Computed values

* fcc Ar [Fm-3m]: rVV10 calculated smallest direct gap 8.318 eV [lab value: band gap 14.16 eV (solid)]
* PtNi7 [#187], biaxial ε_∥ = -2.4%, (0001) plane: r²SCAN+rVV10 density of states within about 0.2 eV of the Fermi level 1.307 states/eV per atom, spin polarisation near the Fermi level -77.27 %, largest spin moment on one atom 0.796 μB
* MgHg5S3Te3 [#156]: DFT-r2SCAN density 6.867 g/cm³, mean distance to the nearest neighbour 2.614 Å, lattice constant a 4.410 Å, lattice constant c 21.63 Å, mean distance from the Hg site to its 4 nearest neighbours 2.713 Å
* HgCN2 [#14], 2 GPa: r²SCAN+rVV10 calculated band gap 2.07 eV
* AuSbS2 [#62]: rev-vdW-DF2 energy of formation -0.13 eV per atom
* TiTa4Re5 [#123]: PET-OMat-S (machine-learned potential) bulk modulus 264 GPa
* alpha-V2O5 [Pmmn], +3% shear strain between [001] and [010]: CHGNet 0.3.0+D3(BJ) (machine-learned potential) energy relative to the unstrained cell 0.954 meV/atom, shear stress 0.802 GPa
* WRu [#129]: DFT-PBEsol density of states within about 0.2 eV of the Fermi level 1.120 states/eV per atom, mean Fermi velocity 4.097 10⁵ m/s
* Ag4InGa [#63], biaxial ε_∥ = -0.5%, (100) plane: DFT-PBEsol calculated band gap 0.00 eV
* Ta4VFe [#12]: DFT-HSE06 (remark: doubtful) energy of formation -0.02 eV per atom
* W2Pt2AlCu [P21/m]: DFT (LDA) density of states within about 0.4 eV of the Fermi level 0.542 states/eV per atom
* CaMnIrGe2 [#119]: BEEF-vdW volume 18.2 Å³ per atom
* Sr2CuPAs [#36]: DFT-PBEsol lowest optical phonon at the zone centre (negative if imaginary) 33.30 cm⁻¹
* Pt2PdCo3 [#156]: DFT-r2SCAN bulk modulus 213 GPa
* W2FePt9 [#123]: r²SCAN+rVV10 calculated band gap 0.00 eV
* RaSrSTe [#160]: PET-MAD-S 1.6+D3(BJ) (machine-learned potential) volume 35.9 Å³ per atom
* CS2 [#33], 1.5 GPa: PBEsol+D3(BJ) calculated band gap 2.64 eV
* SnGe [#51]: GFN1-xTB (tight binding) shear modulus (Hill average) 21.23 GPa, Young's modulus (Hill average) 57.56 GPa, Poisson's ratio (Hill average) 0.356, Vickers hardness (empirical estimate) 3.206 GPa, longitudinal speed of sound in a polycrystal 4.110 km/s, transverse speed of sound in a polycrystal 1.945 km/s
* Co2CuIn2 [I4/mmm], -2.4% uniaxial strain along [100]: DFT-PBEsol volume 14.6 Å³ per atom
* HfZrV2Se8 [#10], 3 GPa: HSE06+D3(BJ) net moment 0.17 μB per atom
* BaYAg4 [#216]: DFT-PBEsol density of states within about 0.2 eV of the Fermi level 0.793 states/eV per atom
* Mn2CoPb [#216], in the unit cell of Mn2CoGe: DFT-PBEsol net moment 0.76 μB per atom
* Sc2Zn2SiGe [#187], in the unit cell of Eu2Zn2SiGe: DFT-PBEsol mean distance to the nearest neighbour 2.678 Å, mean distance from the Sc site to its 12 nearest neighbours 3.180 Å
* C6H6O7 [#19], 1 GPa: DFT (LDA) hole mass (harmonic mean over directions) 7.321 m_e
* TiPt2S2Se4 [#156], 1.5 GPa: rev-vdW-DF2 density of states within about 0.2 eV of the Fermi level 0.269 states/eV per atom
* MnAl [#123], uniaxially strained by -2.25% along [001], zero transverse strain: MS-PBEl net moment 1.23 μB per atom
* Cd3Pb3S2Se4 [#156]: DFT-PBEsol hole mass (harmonic mean over directions) 0.858 m_e
* PtZn2Ag2 [#8]: HSEsol calculated band gap 0.00 eV
* Tl3Na6SbAs2O12 [I222]: DFT-r2SCAN volume 15.9 Å³ per atom
* Co5Al4 [#139], biaxial ε_∥ = -4.5%, (001) plane: MEAM (force field) energy relative to the unstrained cell 41.87 meV/atom, mean in-plane stress, positive in tension -12.44 GPa
* Pd3Al [#139]: PET-OMAD-S (machine-learned potential) (remark: without LO-TO splitting) top optical phonon 236 cm⁻¹
* Sr2NiO2Cl2 [I4/mmm], spins alternating (110) planes: DFT-r2SCAN density of states within about 0.4 eV of the Fermi level 0.488 states/eV per atom, largest spin moment on one atom 0.000 μB